{"compound": "Hg2SnSe4", "space_group": "#121", "method": "r2SCAN+rVV10 shifted to the HSE06 gap", "theoretical absorption onset relative to the band gap [eV]": 0.03, "lowest photon energy with direct absorption coefficient α_dir ≥ 10 μm⁻¹ [eV]": 2.32, "α at 589 nm (direct transitions only) [per μm]": 8.0, "ideal solar cell efficiency for a 0.5 μm thick absorber with direct absorption only [%]": 31.0}